At the RPBE+D3 level, a sheet of GeSSe (remark: doubtful) shows a CBM depth below vacuum of 5.40 eV.